DFT results

r2SCAN+U+rVV10 predicts that RbNiAsBr6 (#149) has a magnetisation of 0.079 T.
DFT (r2SCAN) predicts that Mg2Be3(PO4)3(OH)·6H2O (#173) has an electron effective mass of 0.52 electron masses.
DFT (r2SCAN) predicts that CaAlF6 (#225) has a log moment slope with log volume of 0.01 and a hydrostatic bulk modulus of 62.0 GPa.
r2SCAN+rVV10 shifted to the HSE06 gap gives Cu3CdCl8 (#12) a calculated onset above band gap of 0.30 eV, an onset of direct absorption at 10 per μm of 3.02 eV, a direct absorption at 589 nm of 0.00 per μm and an efficiency of an ideal solar cell 0.5 μm thick by direct absorption of 9.3 %.
DFT (r2SCAN) predicts that Y2Ni4AlGe3 (#115) has a reflectance (450 nm) of 41 %, a reflectance (550 nm) of 43 %, a reflectance (633 nm) of 52 % and a reflectance (650 nm) of 53 %.
DFT (r2SCAN) predicts that La2Y3Pd2 (#12) has a quadrupole coupling size (Pd) of 113 MHz and a highest NQR line (Pd) of 30.7 MHz.
DFT (r2SCAN) gives Sc2NbN3 (Pnma) a reflectance (450 nm) of 12 %, a reflectance (550 nm) of 47 %, a reflectance (633 nm) of 74 % and a reflectance (650 nm) of 76 %.
hybrid DFT (HSE06) gives PaHf2Se6 (#12) a sizes of the largest moments within atomic spheres (Pa) of 0.92 μB.
DFT (r2SCAN) gives Ti6PtGa (#200) an electrons per atom (filled shells, Ga 4p) of 2.8 and a band centre from the Fermi level (filled shells, Ga 4p) of -2.42 eV.
DFT (r2SCAN) predicts that AgMg(SeO3)2 (#12) has a volume of 14.6 Å³ per atom.
DFT (r2SCAN) gives Sc2HfP3 (#12) a permittivity at 633 nm (ε1) of 7.3 and a permittivity at 633 nm (ε2) of 8.3.
r2SCAN+rVV10 predicts that BaSr2Sb2 (#164) has a bulk over shear modulus of 2.03, a longitudinal sound speed of 3.17 km/s, a transverse sound speed of 1.73 km/s, a mean sound speed of 1.93 km/s, a Debye temperature of 165 K and a minimum lattice thermal conductivity of 0.30 W/(m K).
r2SCAN+rVV10 gives (NH4)2Mo4O13 (P-1) an electron effective mass of 13.00 electron masses.
DFT (r2SCAN) predicts that Sc2Ga (#194) (remark: metallic, and in good metals electrons carry most of the heat) has a bulk over shear modulus of 1.68, a longitudinal sound speed of 5.65 km/s, a transverse sound speed of 3.25 km/s, a mean sound speed of 3.61 km/s, a Debye temperature of 394 K and a minimum lattice thermal conductivity of 0.91 W/(m K).
DFT (r2SCAN) predicts that MgIrZn (#74) has a quadrupole coupling size (Zn) of 33.2 MHz and a highest NQR line (Zn) of 8.91 MHz.
r2SCAN shifted to the HSE06 gap gives PrCuS2 (#14) (remark: 4f levels left out) a calculated onset above band gap of 0.07 eV, an onset of direct absorption at 10 per μm of 2.78 eV, a direct absorption at 589 nm of 0.87 per μm and an efficiency of an ideal solar cell 0.5 μm thick by direct absorption of 19.5 %.
DFT (r2SCAN) gives Sc6Fe2Co (#71) a mean Bader charge (Sc) of 1.13 e, a mean Bader charge (Fe) of -2.02 e and a mean Bader charge (Co) of -2.76 e.
DFT (r2SCAN) gives SrAg2Sn2 (I4/mmm) a states at the Fermi level of 0.40 per eV per atom.
DFT (r2SCAN) predicts that MgPd8Cu2 (#12) has a plasma frequency of 3.93 eV, a rms Fermi velocity of 2.83 ×10⁵ m/s, a resistivity times mean free path of 13.0 ×10⁻¹⁶ Ω m², a lowest plasma frequency of 3.18 eV, a highest plasma frequency of 4.33 eV and a resistivity times mean free path along best axis of 11.1 ×10⁻¹⁶ Ω m².
DFT (r2SCAN) gives LaNiPtZn (#160) a mean Bader charge (La) of 1.53 e, a mean Bader charge (Ni) of -0.41 e, a mean Bader charge (Pt) of -1.30 e and a mean Bader charge (Zn) of 0.18 e.
DFT (r2SCAN) predicts that La2Au3ZnGe4 (#115) has a nearest neighbours (Au–Ge) of 2.52 Å, a nearest neighbours (Zn–Ge) of 2.62 Å and a nearest neighbours (La–Ge) of 3.37 Å.
DFT (r2SCAN) predicts that LaCu2As2O4Te2 (C2/m) has a states at Fermi level with spin-orbit coupling of 0.18 per eV per atom.
DFT (r2SCAN) gives Sc4SeS4 (C2/m) an electrons per atom (filled shells, Sc 3d) of 1.8, an electrons per atom (filled shells, Se 4p) of 4.8, a band centre from the Fermi level (filled shells, Se 4p) of -5.10 eV, an electrons per atom (filled shells, S 3p) of 4.8 and a band centre from the Fermi level (filled shells, S 3p) of -4.57 eV.
r2SCAN+rVV10 shifted to the HSE06 gap gives ordered Hf0.5Ti0.5S2 (#12) a refractive index at long wavelengths of 3.20, an electronic permittivity of 10.2, a refractive index at 589 nm of 3.99, a birefringence at long wavelengths of 0.584, a birefringence at 589 nm of 0.991 and an onset of direct absorption at 1 per μm of 1.25 eV.
hybrid DFT (HSE06) gives BaPtSbO6 (P312) a calculated least direct gap of 1.12 eV.
DFT (r2SCAN) predicts that Ag5GaSn (#15) has a formation energy of 0.03 eV per atom.
DFT (r2SCAN) predicts that Ho5O4(TeO3)2Cl3 (#12) has a volume of 16.4 Å³ per atom.
DFT (r2SCAN) gives Y3ScPd12 (#123) an absorption of a small sphere in water (400 to 700 nm) of 8.0 μm²/μm³ and an absorption of a small sphere in water (700 to 1350 nm) of 5.6 μm²/μm³.
r2SCAN+rVV10 predicts that C18H8B2N4O4 (#2) has an electron mass (at 4° from b) of 1.5 m_e, an electron mass (at 13° from the normal to the ab plane) of 5.9 m_e and an electron mass (at 3° from the normal to the bc plane) of 27 m_e.
r2SCAN+rVV10 predicts that GdIBr (Pm) has a formation energy of -1.70 eV per atom.
DFT (r2SCAN) predicts that MnFeB (#63) has a calculated band gap of 0.00 eV.
DFT (r2SCAN) gives Sr2Pd6As5 (#139) a colour CIELAB (L*) of 75, a colour CIELAB (a*) of 3, a colour CIELAB (b*) of 11 and a colour CIELAB (C*) of 11.